Q: What does GGA-PBEsol give for B substituting for C (B_C) (site 1 of 4) in triclinic ordered Si3.5Ge1.5C2 (space group P1) (1 of 8 replaced)?
A: The a-axis length is 3.268 Å, the unit cell dimension b is 4.887 Å, the lattice parameter c is 12.71 Å, the mean distance between the dopant and its 4 nearest neighbours is 1.965 Å and the volume change per atom is 1.204 %.

Task: estimate the HSE06+D3(BJ) result for a neutral Mo-site vacancy (V_Mo) in monoclinic ordered W0.5Mo0.5S1.5Se0.5 (space group Cm) (relative to the pure elements, supercell of 36 atoms) (remark: doubtful: it includes the strain energy of another functional's geometry).
Answer: formation enthalpy 7.57 eV

Q: What does r²SCAN give for Mg substituting for Sn (Mg_Sn) in hexagonal Mn3GeSn2 (space group P6/mmm) (1 of 12 replaced) (remark: doubtful)?
A: The total spin magnetic moment of the cell is 45.81 μB.

Task: estimate the LDA result for orthorhombic PtAu (space group Pmmn).
Answer: average DOS within approximately ±0.4 eV of the Fermi level 1.005 states/eV per atom